Cl-for-Cu substitution at the metastable Σ5 (310)[001] STGB of θ-CuAl₂, solute coverage of one atom per 0.91 nm² by DFT (r2SCAN) (remark: not checked against measurements; a lower structure may exist; may depend strongly on the coverage; the solute relaxes over 1 Å off that site) -> segregation energy from its most stable form, off the lattice sites beside an empty Cu site, in bulk CuAl2 (negative if bound) (most stable site) -1.83 eV